Simulation summary

| crystal | space group | case | method | result |
|---|---|---|---|---|
| Co2AgAl | P4/mmm | - | HSE06 | net magnetic moment μ 0.85 μ_B/atom |
| CoSeS | Pmn21 | - | HSE06 | calculated E_gap 0.00 eV |
| GaYGe | No. 13 | (2,2) superlattice | PET-OMAD-S (machine-learned potential) | enthalpy of formation -0.63 eV atom⁻¹ |
| Pd4Pt4WMo | No. 10 | (1,1) superlattice | EAM (force field) | bulk modulus B_0 217 GPa |